Computed values

Within DFT-r2SCAN, S substituting for Si at the Σ11 (113)[1-10] symmetric tilt grain boundary in fluorite NiSi2 (one solute atom per 0.72 nm²) (remark: not checked against measurements) is found to have a solute segregation energy to the energetically preferred site from a substitutional site in bulk NiSi2 (negative if bound) of -1.67 eV.